Calculated properties

Task: estimate the rVV10 result for HfNbS2Te2 [P2/m].
Answer: volume per atom 25 A^3/atom

Q: What does HSE06+D3 give for a two-dimensional crystal of W2S3Te [P2/m] (1 layer)?
A: The calculated min. direct gap is 2.168 eV and the harmonic average of the effective mass of holes over crystal directions is 0.442 mₑ.

Q: What does BEEF-vdW give for Ti4FeCoIn2 [P-1] (remark: doubtful: it includes the strain energy of another functional's geometry)?
A: The formation energy from the elements is -0.2 eV per atom.

Task: estimate the mBEEF result for an YSc2Cu(110) slab [Cmcm] (12.7 Å film).
Answer: N(E) within ~0.2 eV of E_F 1.158 states/eV per atom

Q: What does hybrid DFT (HSE06) give for a RbMnVCl6(11-20) slab [P312] (6.3 Å film)?
A: The magnetic moment per atom is 0.8 Bohr magnetons per atom.

Task: estimate the DFT (PBEsol) result for Fe2Co2PtNi [P-3m1].
Answer: volume per atom 12 A^3/atom

Q: What does hybrid DFT (HSE06) give for a neutral vacant iridium site (VIr) in ZrIr2Zn [Fm-3m] (32-atom cell)?
A: The N(E) within ~0.4 eV of E_F is 0.204 states/eV per atom.

Task: estimate the r2SCAN+rVV10 result for copper incorporated on the titanium sublattice (CuTi) in tetragonal SrTiO3 (1 in 8).
Answer: substitution energy E_sub 10.1 eV